First-principles data

TiRh2Al3 intermetallic in P4/mmm; MS-PBEl; heat of formation -0.92 eV atom⁻¹